DFT results

Sn4Se3S5 (Cm)
functional: PET-OMAD-S+D3(BJ) (machine-learned potential)
lowest optical-branch frequency at the BZ center (negative for an imaginary mode): 65.67 1/cm

HfSSe, two-dimensional crystal
functional: DFT-HSE06
calculated bandgap energy: 1.40 eV